DFT results

- Pd3SnO8 (P2/m): r2SCAN meta-GGA calculated density 6.70 g/cm3, ΔE vs. competing phases 32 meV per atom, E_coh 3.96 eV atom⁻¹